Relaxed structures from a DFT study of interstitial H near the interface of GeO2 on Ge(111)

They can include metastable forms and reference structures, such as a clean host or a free molecule. Learned potentials proposed many of the starting structures, and made any amorphous part.

A periodic cell (Ge119H5O64, charge +1), relaxed in r2SCAN:
188
Lattice="12.0419 0 0 -2.007 10.4286 0 0.332 0.7601 27.855" pbc="T T T"
Ge 4.213 0.215 0.786
Ge 6.189 3.69 0.814
Ge 2.092 3.628 0.946
Ge 4.106 7.23 0.862
Ge 11.921 0.31 0.993
Ge -0.018 7.162 0.966
Ge 10.099 3.76 1.137
Ge 8.139 0.244 1.18
Ge 8.173 7.285 1.205
Ge 0.029 9.566 1.47
Ge 4.155 2.532 1.627
Ge 2.088 6.03 1.586
Ge 6.095 6.04 1.609
Ge 0.067 2.586 1.841
Ge 4.088 9.475 1.796
Ge 8.095 2.583 1.859
Ge 10.103 6.043 1.976
Ge 8.084 9.538 2.052
Ge 0.075 9.544 4.047
Ge 4.127 2.546 4.121
Ge 2.081 6.034 4.087
Ge 6.101 6.028 4.112
Ge 4.096 9.513 4.239
Ge 0.09 2.576 4.277
Ge 8.094 2.594 4.295
Ge 10.119 6.036 4.384
Ge 8.11 9.526 4.439
Ge 4.081 4.876 4.935
Ge 2.11 1.399 4.99
Ge 6.088 1.403 5.049
Ge 2.05 8.351 4.959
Ge 10.105 1.447 5.109
Ge 0.12 4.891 5.07
Ge 8.056 4.909 5.094
Ge 6.069 8.312 5.063
Ge 10.159 8.381 5.096
Ge 4.08 4.878 7.408
Ge 2.104 1.402 7.471
Ge 6.098 1.417 7.498
Ge 10.104 1.443 7.541
Ge 0.114 4.886 7.515
Ge 8.065 4.91 7.542
Ge 6.074 8.331 7.513
Ge 2.068 8.352 7.45
Ge 10.135 8.371 7.557
Ge 4.1 0.242 8.287
Ge 8.095 0.233 8.299
Ge 12.113 0.276 8.314
Ge 2.113 3.718 8.319
Ge 6.042 3.736 8.317
Ge 10.102 3.776 8.299
Ge 0.091 7.191 8.344
Ge 4.056 7.166 8.297
Ge 8.083 7.222 8.368
Ge 10.091 3.792 10.736
Ge 2.124 10.673 10.741
Ge 6.095 10.665 10.75
Ge 2.127 3.733 10.796
Ge 6.037 3.741 10.777
Ge 0.089 7.183 10.794
Ge 4.075 7.154 10.768
Ge 8.062 7.22 10.846
Ge 10.099 10.717 10.763
Ge 0.059 2.635 11.513
Ge 8.069 2.586 11.45
Ge 0.086 9.54 11.462
Ge 10.088 6.089 11.629
Ge 4.098 9.463 11.559
Ge 8.097 9.555 11.642
Ge 4.083 2.517 11.693
Ge 2.083 6.037 11.69
Ge 6.042 6.022 11.704
Ge 8.069 2.63 13.853
Ge 0.015 2.682 13.949
Ge 0.087 9.503 13.872
Ge 4.136 9.431 14.009
Ge 10.04 6.086 14.091
Ge 8.094 9.574 14.128
Ge 4.116 2.48 14.223
Ge 6.026 5.966 14.215
Ge 2.047 6.057 14.19
Ge 1.94 1.374 14.637
Ge 10.038 1.538 14.703
Ge 6.237 1.294 14.761
Ge 8.078 4.842 14.841
Ge 2.056 8.447 14.843
Ge 10.155 8.442 14.782
Ge -0.021 4.957 14.913
Ge 6.143 8.315 14.918
Ge 3.969 4.766 15.068
O 6.909 0.77 16.344
H 8.258 4.66 16.343
O 9.951 2.134 16.395
O 1.219 1.143 16.478
O 10.643 8.636 16.531
O 1.839 8.809 16.599
O 6.503 8.307 16.686
O 3.853 4.315 16.799
H 1.135 2.005 16.965
O 4.038 7.273 17.259
Ge 0.223 5.166 17.365
Ge -1.345 10.076 17.472
O 6.286 5.626 17.684
O 1.191 3.688 17.809
O 1.566 6.235 17.772
Ge 5.683 7.264 17.826
Ge 2.447 7.727 17.839
Ge 6.954 1.259 18.004
Ge 10.115 1.483 17.991
O 6.291 2.871 18.018
O 9.078 10.441 17.966
Ge 2.917 3.855 18.183
O 10.938 5.754 18.355
O 3.247 2.156 18.537
O 8.559 1.17 18.695
O -0.099 10.007 18.665
O 11.044 2.685 18.845
Ge 6.792 4.357 18.773
O 3.999 10.492 18.815
O 8.531 4.363 18.9
O 8.609 7.178 19.297
Ge 9.553 5.696 19.412
O 3.408 4.843 19.545
O 5.846 7.79 19.475
O 2.458 8.312 19.474
Ge 2.511 0.966 19.595
Ge 3.116 9.799 20.132
Ge 7.387 7.912 20.327
Ge 11.773 2.52 20.437
O 6.111 4.381 20.38
O 7.724 9.615 20.399
O 1.124 1.478 20.494
O 1.782 10.823 20.615
Ge 4.457 4.595 20.925
O 0.319 4.063 20.963
O 9.972 5.516 21.081
O 10.448 1.879 21.367
O 4.107 9.553 21.526
O 0.447 6.755 21.668
Ge 7.923 10.684 21.759
O 3.912 3.228 21.865
Ge -0.533 5.3 21.897
O 4.511 6.024 21.912
O 7.24 7.074 21.857
O 0.223 9.532 22.586
O 9.279 9.991 22.616
O 6.422 10.766 22.628
Ge 5.87 6.617 22.854
Ge 0.816 7.915 22.911
Ge 3.915 9.022 23.186
H 11.277 4.899 23.33
O 2.515 7.978 23.259
O 2.053 1.82 23.416
Ge 3.364 2.972 23.504
H 6.575 11.055 23.541
O 5.262 8.027 23.677
O 6.338 5.379 24.032
Ge 0.042 10.592 23.974
O 2.757 4.466 24.183
O -0.113 7.445 24.32
Ge 9.182 9.785 24.331
O 3.989 10.343 24.335
O 8.73 8.128 24.536
O 4.632 2.396 24.575
O -1.324 10.242 24.98
O 7.985 10.891 24.961
O 1.314 10.304 25.14
Ge 4.804 0.783 25.273
O 9.945 3.113 25.748
Ge 2.909 5.069 25.817
Ge 6.158 5.461 25.785
Ge 0.41 6.771 25.826
O -0.146 5.115 25.904
O 9.214 5.777 25.873
O 2.144 6.635 25.935
Ge 8.472 7.334 26.051
O 4.508 5.509 26.308
O 6.769 7.021 26.298
Ge 10.112 1.489 26.371
Ge 10.336 4.614 26.574
O 6.84 4.261 26.883
O 5.195 0.924 26.953
O 2.331 3.97 27.042
O -0.168 7.799 27.093
O 11.66 1.353 27.176
H 4.421 8.151 27.201
O 8.697 0.997 27.264
O 8.916 8.41 27.338

A periodic cell (Ge119H5O64, charge +1), relaxed in r2SCAN:
188
Lattice="12.0419 0 0 -2.007 10.4286 0 0.332 0.7601 27.855" pbc="T T T"
Ge 4.219 0.204 0.815
Ge 6.193 3.692 0.809
Ge 2.097 3.632 0.949
Ge 4.113 7.231 0.869
Ge 11.927 0.306 0.995
Ge -0.013 7.161 0.974
Ge 10.111 3.761 1.131
Ge 8.144 0.245 1.179
Ge 8.178 7.282 1.207
Ge 0.032 9.562 1.485
Ge 4.16 2.531 1.625
Ge 2.094 6.032 1.593
Ge 6.1 6.037 1.615
Ge 0.074 2.582 1.839
Ge 4.1 9.472 1.813
Ge 8.102 2.585 1.851
Ge 10.108 6.04 1.979
Ge 8.088 9.536 2.052
Ge 4.132 2.539 4.121
Ge 2.086 6.028 4.091
Ge 6.108 6.018 4.12
Ge 0.078 9.536 4.056
Ge 0.095 2.566 4.274
Ge 8.101 2.59 4.29
Ge 4.106 9.504 4.25
Ge 10.124 6.028 4.387
Ge 8.115 9.518 4.439
Ge 4.085 4.867 4.938
Ge 2.114 1.392 4.993
Ge 6.096 1.398 5.048
Ge 2.056 8.344 4.962
Ge 10.11 1.438 5.107
Ge 0.126 4.88 5.066
Ge 8.065 4.9 5.101
Ge 6.077 8.301 5.069
Ge 10.162 8.373 5.102
Ge 4.082 4.863 7.411
Ge 2.109 1.39 7.474
Ge 6.106 1.407 7.496
Ge 10.108 1.429 7.538
Ge 0.119 4.867 7.508
Ge 2.072 8.339 7.45
Ge 6.08 8.316 7.517
Ge 8.075 4.895 7.551
Ge 10.138 8.36 7.562
Ge 4.107 0.23 8.282
Ge 12.116 0.268 8.318
Ge 2.115 3.703 8.327
Ge 6.048 3.725 8.315
Ge 10.114 3.756 8.307
Ge 0.094 7.169 8.331
Ge 4.059 7.152 8.296
Ge 6.094 10.647 8.298
Ge 8.088 7.208 8.375
Ge 10.112 3.76 10.746
Ge 6.103 10.647 10.749
Ge 2.128 10.656 10.733
Ge 2.126 3.71 10.807
Ge 6.039 3.723 10.771
Ge 4.074 7.137 10.766
Ge 0.089 7.155 10.775
Ge 10.103 10.704 10.769
Ge 8.066 7.204 10.853
Ge 8.074 2.571 11.436
Ge 0.09 9.508 11.427
Ge 0.073 2.61 11.569
Ge 10.092 6.061 11.621
Ge 4.101 9.447 11.552
Ge 4.089 2.499 11.688
Ge 2.08 6.019 11.687
Ge 6.04 6.005 11.699
Ge 8.104 9.54 11.652
Ge 8.069 2.618 13.834
Ge 0.085 9.473 13.819
Ge 0.055 2.642 14.024
Ge 4.139 9.42 14.002
Ge 10.038 6.056 14.079
Ge 8.109 9.564 14.141
Ge 4.089 2.439 14.206
Ge 6.015 5.952 14.211
Ge 2.035 6.05 14.189
Ge 1.953 1.286 14.721
Ge 6.231 1.29 14.733
Ge 10.035 1.54 14.703
Ge 8.068 4.826 14.828
Ge 2.048 8.444 14.819
Ge 10.172 8.403 14.769
Ge -0.025 4.944 14.936
Ge 6.149 8.303 14.908
Ge 3.946 4.736 15.033
O 6.89 0.766 16.324
H 8.235 4.656 16.333
O 9.865 2.178 16.379
O 1.591 0.977 16.511
O 10.669 8.549 16.516
O 1.821 8.839 16.58
O 6.51 8.292 16.681
O 3.76 4.254 16.777
O 4.03 7.302 17.282
Ge -1.268 10.067 17.347
Ge 0.179 5.259 17.394
H 2.493 1.696 17.513
O 6.213 5.617 17.715
O 1.607 6.258 17.781
Ge 5.679 7.283 17.835
Ge 2.441 7.784 17.83
O 9.122 10.46 17.75
Ge 10.139 1.465 17.933
Ge 6.987 1.258 17.977
O 6.299 2.864 18.038
O 1.064 3.818 18.005
Ge 2.785 3.984 18.167
O 2.958 2.076 18.352
O 10.927 5.882 18.395
O 8.587 1.123 18.655
Ge 6.802 4.359 18.77
O -0.248 9.932 18.77
O 4 10.517 18.797
O 11.001 2.651 18.866
O 8.542 4.406 18.864
O 8.538 7.213 19.265
Ge 9.518 5.763 19.407
O 5.816 7.844 19.477
O 2.402 8.389 19.463
O 3.431 4.687 19.604
Ge 2.374 0.874 19.658
Ge 3.105 9.856 20.113
Ge 7.358 7.964 20.325
O 6.164 4.37 20.398
O 7.741 9.659 20.387
Ge 11.717 2.56 20.456
O 1.794 10.954 20.549
O 1.126 1.583 20.589
O 0.229 4.113 20.979
Ge 4.522 4.553 20.968
O 9.899 5.594 21.087
O 10.426 1.91 21.426
O 4.063 9.625 21.527
O 0.395 6.794 21.665
Ge 7.917 10.702 21.774
O 4.02 3.202 21.942
Ge -0.611 5.356 21.908
O 4.525 6.029 21.881
O 7.223 7.13 21.859
O 0.253 9.584 22.571
O 9.278 9.996 22.613
O 6.413 10.74 22.641
Ge 5.859 6.643 22.85
Ge 0.803 7.947 22.9
O 2.508 7.983 23.22
Ge 3.893 9.05 23.178
H 11.192 4.973 23.345
O 2.078 1.85 23.448
Ge 3.398 2.988 23.559
H 6.559 11.016 23.56
O 5.235 8.049 23.663
O 6.317 5.401 24.026
Ge 0.054 10.617 23.983
O 2.788 4.499 24.189
O -0.116 7.507 24.323
Ge 9.19 9.79 24.33
O 3.979 10.362 24.331
O 8.759 8.128 24.536
O 4.632 2.414 24.668
O -1.319 10.263 24.973
O 7.987 10.886 24.964
O 1.319 10.302 25.149
Ge 4.808 0.779 25.309
O 9.969 3.115 25.741
Ge 2.91 5.106 25.825
Ge 6.153 5.481 25.785
Ge 0.406 6.801 25.819
O -0.15 5.145 25.868
O 9.203 5.769 25.878
O 2.141 6.671 25.918
Ge 8.482 7.337 26.05
O 4.508 5.548 26.321
O 6.774 7.041 26.282
Ge 10.12 1.491 26.371
Ge 10.35 4.62 26.566
O 6.83 4.272 26.873
O 5.213 0.868 26.986
O 2.321 4.002 27.038
O -0.174 7.806 27.101
O 11.668 1.341 27.175
H 4.429 8.16 27.21
O 8.7 1.008 27.261
O 8.924 8.408 27.339

A periodic cell (Ge119H5O64, net moment 1 μB), relaxed in r2SCAN:
188
Lattice="12.0419 0 0 -2.007 10.4286 0 0.332 0.7601 27.855" pbc="T T T"
Ge 4.192 0.175 0.822
Ge 6.181 3.65 0.792
Ge 2.094 3.579 0.929
Ge 4.098 7.185 0.857
Ge 11.908 0.251 0.988
Ge -0.021 7.108 0.979
Ge 10.09 3.7 1.114
Ge 8.123 0.198 1.181
Ge 8.175 7.233 1.186
Ge 0.016 9.509 1.484
Ge 4.152 2.493 1.635
Ge 2.086 5.975 1.587
Ge 6.093 5.995 1.596
Ge 0.064 2.531 1.814
Ge 8.081 2.536 1.847
Ge 4.077 9.423 1.804
Ge 10.095 5.976 1.962
Ge 8.069 9.481 2.044
Ge 0.075 9.47 4.048
Ge 4.131 2.488 4.122
Ge 2.081 5.961 4.088
Ge 6.102 5.966 4.1
Ge 0.092 2.503 4.25
Ge 4.098 9.443 4.245
Ge 8.089 2.531 4.279
Ge 10.114 5.95 4.364
Ge 8.107 9.453 4.43
Ge 4.09 4.814 4.936
Ge 2.112 1.328 4.973
Ge 6.091 1.337 5.044
Ge 2.054 8.276 4.962
Ge 10.104 1.38 5.083
Ge 0.115 4.809 5.059
Ge 8.049 4.839 5.088
Ge 6.071 8.24 5.075
Ge 10.155 8.29 5.068
Ge 2.111 1.313 7.445
Ge 4.095 4.803 7.405
Ge 6.106 1.34 7.491
Ge 10.107 1.362 7.51
Ge 0.11 4.781 7.503
Ge 8.06 4.823 7.533
Ge 6.084 8.246 7.53
Ge 2.079 8.263 7.452
Ge 10.138 8.255 7.517
Ge 10.106 10.588 8.234
Ge 2.129 3.631 8.288
Ge 6.047 3.651 8.331
Ge 10.086 3.684 8.304
Ge 0.096 7.085 8.313
Ge 4.065 7.082 8.322
Ge 2.101 10.589 8.27
Ge 6.1 10.588 8.29
Ge 8.095 7.123 8.382
Ge 10.072 3.67 10.747
Ge 2.129 10.59 10.718
Ge 6.119 10.581 10.739
Ge 10.1 10.568 10.661
Ge 2.142 3.623 10.752
Ge 6.033 3.643 10.797
Ge 0.102 7.07 10.754
Ge 4.084 7.059 10.803
Ge 8.091 7.097 10.87
Ge 0.071 2.482 11.354
Ge 0.088 9.427 11.38
Ge 8.041 2.478 11.527
Ge 4.118 9.4 11.532
Ge 8.116 9.444 11.625
Ge 4.079 2.42 11.707
Ge 2.073 5.913 11.68
Ge 6.058 5.923 11.742
Ge 10.137 5.966 11.653
Ge 0.101 2.413 13.727
Ge 0.124 9.377 13.76
Ge 8.041 2.513 13.96
Ge 4.202 9.408 13.969
Ge 10.091 6.006 14.124
Ge 8.138 9.483 14.108
Ge 4.066 2.35 14.235
Ge 2.102 5.968 14.179
Ge 6.057 5.859 14.267
Ge 10.104 1.458 14.597
Ge 1.932 1.172 14.676
Ge 2.13 8.37 14.664
Ge 10.203 8.358 14.754
Ge 6.16 1.207 14.908
Ge 8.138 4.76 14.88
Ge 6.166 8.246 14.877
Ge 3.986 4.645 15.081
Ge 0.05 5.306 15.316
H 0.063 3.762 15.465
O 1.271 1.003 16.338
O 10.12 2.113 16.26
H 8.357 4.645 16.38
O 1.826 8.838 16.376
O 10.669 8.518 16.499
O 6.349 0.655 16.621
O 6.354 8.429 16.662
O 3.794 4.291 16.821
O 3.934 7.169 17.235
Ge -1.254 10.063 17.313
O 6.329 5.78 17.627
O 6.655 3.137 17.66
Ge 0.33 5.8 17.703
Ge 10.225 1.424 17.843
Ge 5.584 7.349 17.799
Ge 2.522 8.074 17.777
O 9.161 10.382 17.889
Ge 6.962 1.462 18.045
O 1.152 4.259 18.091
Ge 2.848 3.936 18.238
O 8.617 1.063 18.392
O 10.873 6.014 18.544
O 1.358 7.007 18.473
O 3.084 2.233 18.569
O -0.097 9.997 18.625
Ge 6.865 4.513 18.698
O 11.022 2.664 18.772
O 3.174 9.17 18.921
O 8.568 4.593 19.027
O 8.583 7.419 19.401
O 5.753 7.838 19.46
Ge 2.373 0.98 19.568
O 6.164 1.201 19.572
O 3.469 4.913 19.557
Ge 9.514 5.947 19.591
Ge 3.214 10.319 20.209
O 6.136 4.372 20.28
Ge 7.261 8.072 20.336
Ge 11.677 2.554 20.382
O 7.438 9.795 20.412
O 0.997 1.471 20.505
O 1.623 10.871 20.654
O 0.198 4.103 20.926
Ge 4.522 4.617 20.901
O 9.932 5.737 21.262
O 10.35 1.992 21.373
O 4.008 9.632 21.585
O 0.519 6.728 21.73
Ge 7.768 10.825 21.773
O 4.018 3.25 21.874
Ge -0.549 5.326 21.948
O 4.536 6.036 21.91
O 7.185 7.193 21.854
O 0.182 9.516 22.599
O 9.115 10.012 22.553
O 6.312 10.953 22.712
Ge 5.854 6.678 22.862
Ge 0.816 7.921 22.952
Ge 3.881 9.081 23.23
O 2.088 1.852 23.354
H 11.325 4.873 23.375
O 2.499 8.021 23.362
Ge 3.397 3.003 23.481
H 8.528 0.712 23.639
O 5.235 8.081 23.691
Ge 0.023 10.636 23.936
O 6.348 5.427 24.02
O 2.768 4.489 24.166
Ge 9.135 9.786 24.264
O -0.128 7.443 24.352
O 3.963 10.371 24.41
O 8.789 8.107 24.509
O 4.618 2.433 24.612
O -1.39 10.337 24.887
O 7.923 10.819 24.984
O 1.256 10.361 25.148
Ge 4.759 0.817 25.307
O 9.955 3.064 25.724
Ge 2.927 5.062 25.809
Ge 6.17 5.474 25.772
O 9.223 5.745 25.849
Ge 0.404 6.738 25.839
O -0.14 5.077 25.915
O 2.136 6.611 25.968
Ge 8.508 7.319 26.023
O 4.52 5.537 26.294
O 6.803 7.024 26.289
Ge 10.094 1.442 26.368
Ge 10.331 4.568 26.554
O 6.835 4.251 26.857
O 5.152 0.933 26.986
O 2.373 3.933 27.02
O -0.176 7.761 27.108
O 11.641 1.292 27.172
H 4.409 8.117 27.198
O 8.67 0.985 27.265
O 8.948 8.373 27.329

A periodic cell (Ge119H5O64, charge -1), relaxed in r2SCAN:
188
Lattice="12.0419 0 0 -2.007 10.4286 0 0.332 0.7601 27.855" pbc="T T T"
Ge 4.214 0.189 0.788
Ge 6.198 3.664 0.794
Ge 4.127 7.206 0.833
Ge 11.935 0.271 0.947
Ge 2.106 3.602 0.911
Ge 0.013 7.142 1.006
Ge 10.104 3.721 1.108
Ge 8.153 0.223 1.151
Ge 8.201 7.25 1.167
Ge 0.044 9.543 1.484
Ge 4.166 2.506 1.611
Ge 2.119 5.998 1.577
Ge 6.119 6.014 1.581
Ge 0.082 2.547 1.794
Ge 8.101 2.553 1.843
Ge 4.105 9.45 1.77
Ge 10.121 5.999 1.956
Ge 8.101 9.505 2.007
Ge 0.106 9.505 4.039
Ge 4.157 2.507 4.099
Ge 2.119 5.989 4.069
Ge 6.135 5.99 4.078
Ge 0.122 2.529 4.23
Ge 4.129 9.474 4.209
Ge 8.12 2.553 4.274
Ge 10.144 5.978 4.354
Ge 8.147 9.485 4.391
Ge 4.124 4.834 4.912
Ge 2.088 8.308 4.937
Ge 2.14 1.358 4.969
Ge 6.118 1.36 5.029
Ge 0.154 4.839 5.034
Ge 6.11 8.275 5.021
Ge 10.189 8.323 5.05
Ge 10.14 1.403 5.069
Ge 8.08 4.865 5.074
Ge 2.144 1.345 7.442
Ge 4.134 4.826 7.376
Ge 2.117 8.296 7.422
Ge 6.141 1.365 7.477
Ge 10.154 1.39 7.496
Ge 0.16 4.82 7.474
Ge 8.101 4.855 7.516
Ge 6.133 8.283 7.464
Ge 10.176 8.293 7.496
Ge 4.124 7.12 8.248
Ge -1.897 10.616 8.247
Ge 2.17 3.663 8.28
Ge 6.086 3.681 8.307
Ge 10.141 3.721 8.264
Ge 0.134 7.124 8.293
Ge 8.129 7.164 8.347
Ge 2.135 10.615 8.259
Ge 6.144 10.61 8.258
Ge 2.181 3.666 10.746
Ge 10.152 3.725 10.695
Ge 0.145 7.093 10.733
Ge 4.148 7.097 10.709
Ge 2.165 10.611 10.709
Ge 6.171 10.609 10.706
Ge 10.148 10.602 10.68
Ge 6.08 3.673 10.768
Ge 8.132 7.135 10.829
Ge 0.117 2.51 11.377
Ge 8.126 2.525 11.422
Ge 0.134 9.438 11.399
Ge 4.17 9.416 11.481
Ge 2.163 5.986 11.616
Ge 10.16 6.011 11.63
Ge 8.151 9.468 11.63
Ge 4.122 2.449 11.681
Ge 6.099 5.96 11.692
Ge 8.15 2.54 13.829
Ge 0.148 2.616 13.761
Ge 0.146 9.406 13.796
Ge 4.219 9.398 13.918
Ge 10.282 5.894 14.089
Ge 2.042 5.976 14.087
Ge 8.194 9.472 14.133
Ge 4.099 2.376 14.211
Ge 6.095 5.87 14.217
Ge 1.922 1.225 14.637
Ge 10.188 1.484 14.585
Ge 6.265 1.259 14.717
Ge 2.151 8.389 14.698
Ge 8.205 4.779 14.771
Ge 10.26 8.277 14.755
Ge 6.178 8.242 14.874
Ge 0.185 4.692 15.03
Ge 3.953 4.7 14.977
O 1.233 1.033 16.301
O 10.065 2.136 16.263
H 8.3 4.58 16.285
O 6.811 0.808 16.369
O 2.133 9.004 16.416
O 10.614 8.54 16.52
O 3.621 4.272 16.697
O 6.273 8.305 16.684
H 10.936 5.05 17.148
Ge -1.281 10.102 17.286
O 1.025 6.789 17.45
O 3.854 7.025 17.361
O 6.314 5.641 17.689
Ge 2.35 7.87 17.727
Ge 5.528 7.201 17.815
Ge 10.249 1.519 17.864
O 9.159 10.459 17.928
Ge 7.027 1.338 17.996
Ge 0.007 5.498 18.048
O 6.402 2.964 18.122
Ge 2.881 3.952 18.219
O 3.111 2.243 18.511
O 1.187 4.256 18.467
O 8.669 1.297 18.565
O -0.104 10.024 18.585
O 11.095 2.741 18.793
Ge 6.916 4.462 18.834
O 8.652 4.613 19.012
O 4.155 10.624 18.967
O 11.142 6.16 19.409
O 2.425 8.448 19.366
Ge 2.415 0.994 19.516
O 3.694 4.902 19.461
O 5.694 7.727 19.473
O 8.562 7.354 19.573
Ge 9.488 5.902 19.886
Ge 3.076 9.898 20.098
Ge 11.723 2.541 20.417
Ge 7.17 8.036 20.369
O 7.323 9.761 20.356
O 1.068 1.489 20.504
O 6.277 4.531 20.472
O 1.729 10.917 20.547
Ge 4.585 4.658 20.922
O 0.157 4.026 21.164
O 10.348 1.926 21.309
O 3.987 9.526 21.532
O 9.719 5.506 21.573
Ge 7.711 10.786 21.702
O 0.355 6.678 21.833
O 4.031 3.282 21.857
O 4.47 6.064 21.944
O 7.103 7.276 21.946
Ge 11.377 5.247 22.13
O 9.036 9.941 22.487
O 0.16 9.537 22.554
O 6.264 10.953 22.653
Ge 5.78 6.695 22.916
Ge 0.721 7.924 22.965
Ge 3.801 9.052 23.199
O 2.088 1.886 23.304
O 2.413 8.005 23.335
Ge 3.391 3.04 23.457
H 8.486 0.751 23.57
H 11.325 4.843 23.58
O 5.125 8.064 23.772
Ge -0.005 10.671 23.882
O 6.296 5.419 24.034
O 2.759 4.521 24.152
Ge 9.09 9.794 24.205
O 3.879 10.405 24.305
O -0.188 7.545 24.419
O 8.766 8.119 24.494
O 4.587 2.468 24.615
O -1.444 10.399 24.797
O 7.902 10.852 24.934
O 1.2 10.399 25.124
Ge 4.716 0.835 25.269
O 10.007 3.094 25.691
Ge 2.914 5.091 25.796
Ge 6.154 5.476 25.786
O 9.225 5.753 25.827
O -0.127 5.139 25.95
O 2.141 6.652 25.938
Ge 0.406 6.802 25.863
Ge 8.506 7.325 26.006
Ge 10.122 1.464 26.325
O 4.506 5.541 26.316
O 6.801 7.028 26.279
Ge 10.34 4.593 26.55
O 5.15 0.906 26.939
O 6.838 4.255 26.855
O 2.353 3.961 27.001
O 11.669 1.293 27.125
O -0.137 7.835 27.134
O 8.697 1.032 27.233
H 4.436 8.132 27.174
O 8.962 8.379 27.303

A periodic cell (Ge119H5O64, charge -1), relaxed in r2SCAN:
188
Lattice="12.0419 0 0 -2.007 10.4286 0 0.332 0.7601 27.855" pbc="T T T"
Ge 4.22 0.214 0.777
Ge 6.2 3.684 0.8
Ge 2.113 3.616 0.936
Ge 4.12 7.222 0.857
Ge 11.931 0.292 0.979
Ge -0.005 7.147 0.977
Ge 10.114 3.743 1.137
Ge 8.151 0.232 1.176
Ge 8.192 7.272 1.214
Ge 0.042 9.554 1.471
Ge 4.171 2.523 1.633
Ge 2.105 6.016 1.585
Ge 6.11 6.029 1.608
Ge 0.086 2.568 1.825
Ge 4.096 9.468 1.789
Ge 8.103 2.573 1.853
Ge 10.119 6.023 1.987
Ge 8.097 9.527 2.052
Ge 0.093 9.525 4.047
Ge 4.147 2.529 4.123
Ge 2.102 6.013 4.085
Ge 6.118 6.009 4.111
Ge 4.113 9.495 4.232
Ge 0.112 2.551 4.259
Ge 8.11 2.578 4.288
Ge 10.136 6.012 4.392
Ge 8.127 9.507 4.436
Ge 4.102 4.855 4.943
Ge 2.128 1.378 4.993
Ge 2.07 8.33 4.959
Ge 6.109 1.385 5.05
Ge 10.126 1.43 5.098
Ge 0.142 4.861 5.064
Ge 8.071 4.889 5.102
Ge 6.086 8.293 5.064
Ge 10.177 8.361 5.098
Ge 4.104 4.849 7.415
Ge 2.092 8.326 7.448
Ge 2.126 1.378 7.473
Ge 6.124 1.395 7.497
Ge 10.13 1.42 7.525
Ge 0.138 4.845 7.504
Ge 8.083 4.884 7.549
Ge 6.096 8.306 7.515
Ge 10.156 8.345 7.556
Ge 12.132 0.252 8.317
Ge 2.139 3.691 8.334
Ge 6.065 3.708 8.338
Ge 10.122 3.745 8.301
Ge 0.112 7.148 8.319
Ge 4.079 7.137 8.301
Ge 2.118 10.648 8.284
Ge 6.12 10.642 8.291
Ge 8.105 7.196 8.379
Ge 10.116 3.748 10.735
Ge 2.146 10.648 10.732
Ge 6.139 10.643 10.737
Ge 2.156 3.702 10.812
Ge 6.056 3.701 10.801
Ge 0.115 7.126 10.757
Ge 4.095 7.12 10.77
Ge 10.126 10.689 10.765
Ge 8.09 7.189 10.859
Ge 0.113 9.474 11.404
Ge 0.085 2.608 11.532
Ge 8.095 2.552 11.477
Ge 4.14 9.444 11.513
Ge 10.12 6.041 11.624
Ge 4.104 2.478 11.732
Ge 2.099 6.011 11.709
Ge 6.065 5.992 11.717
Ge 8.126 9.526 11.663
Ge 0.119 9.433 13.784
Ge 8.113 2.576 13.887
Ge 4.195 9.422 13.943
Ge 0.098 2.64 13.963
Ge 10.091 6.024 14.081
Ge 6.041 5.929 14.23
Ge 2.049 6.055 14.216
Ge 8.151 9.54 14.153
Ge 4.093 2.403 14.263
Ge 1.933 1.227 14.687
Ge 10.116 1.519 14.722
Ge 6.249 1.263 14.77
Ge 8.111 4.81 14.821
Ge 10.21 8.37 14.771
Ge 2.117 8.477 14.771
Ge 6.17 8.291 14.907
Ge 3.956 4.724 15.048
Ge 0.011 4.892 14.966
O 1.228 0.896 16.28
H 8.29 4.658 16.326
O 6.851 0.69 16.355
O 10.003 2.141 16.394
O 10.603 8.481 16.506
O 2.087 9.098 16.465
O 6.432 8.306 16.684
O 3.733 4.351 16.762
O 1.271 6.707 17.329
O 3.963 7.235 17.252
Ge 0.233 5.302 17.408
Ge -1.254 10.009 17.371
O 6.253 5.636 17.653
Ge 2.415 7.93 17.744
Ge 5.602 7.256 17.82
O 6.405 2.914 17.879
O 9.121 10.37 17.854
Ge 6.986 1.268 17.992
Ge 10.215 1.425 17.973
O 1.223 4.085 18.198
Ge 2.966 3.93 18.274
H 1.208 1.696 18.386
O 10.914 5.848 18.361
O 8.609 1.144 18.612
O -0.078 9.824 18.629
Ge 6.805 4.373 18.73
O 3.459 2.38 18.843
O 11.02 2.635 18.936
O 8.54 4.426 18.88
O 4.02 10.63 18.939
O 8.581 7.234 19.274
Ge 2.212 1.079 19.39
Ge 9.539 5.763 19.405
O 2.483 8.395 19.403
O 3.537 5.085 19.5
O 5.802 7.769 19.471
Ge 2.909 9.962 20.098
Ge 7.351 7.957 20.286
O 6.146 4.357 20.351
O 7.625 9.67 20.354
Ge 11.754 2.44 20.532
O 1.515 10.873 20.488
O 1.053 1.374 20.772
Ge 4.496 4.647 20.883
O 0.238 4.014 21.083
O 9.938 5.609 21.084
O 10.345 1.908 21.457
O 3.862 9.67 21.54
O 0.454 6.718 21.72
Ge 7.821 10.703 21.74
O 3.931 3.297 21.849
O 7.247 7.149 21.846
Ge -0.599 5.297 21.924
O 4.553 6.037 21.934
O 0.234 9.523 22.601
O 9.162 9.922 22.563
O 6.32 10.722 22.625
Ge 5.887 6.687 22.842
Ge 0.811 7.903 22.933
Ge 3.853 9.059 23.161
H 11.137 4.974 23.364
O 2.496 7.962 23.357
O 2.058 1.877 23.454
Ge 3.377 3.017 23.466
H 6.46 11.018 23.535
O 5.239 8.096 23.635
Ge 0.035 10.632 23.936
O 6.389 5.469 24.042
O 2.774 4.506 24.181
Ge 9.155 9.779 24.274
O -0.126 7.451 24.355
O 3.956 10.34 24.368
O 8.754 8.115 24.547
O 4.639 2.433 24.555
O -1.363 10.292 24.906
O 7.958 10.863 24.955
O 1.268 10.366 25.16
Ge 4.775 0.82 25.259
O 9.951 3.099 25.749
Ge 2.932 5.082 25.814
Ge 6.174 5.501 25.783
Ge 0.414 6.763 25.84
O -0.128 5.1 25.93
O 9.228 5.772 25.899
O 2.143 6.63 25.999
Ge 8.502 7.341 26.065
O 4.525 5.552 26.308
O 6.801 7.039 26.349
Ge 10.117 1.466 26.352
Ge 10.349 4.597 26.577
O 5.178 0.969 26.944
O 6.839 4.272 26.868
O 2.383 3.956 27.035
O -0.176 7.777 27.116
O 11.663 1.334 27.166
H 4.433 8.148 27.197
O 8.706 0.987 27.262
O 8.954 8.409 27.356
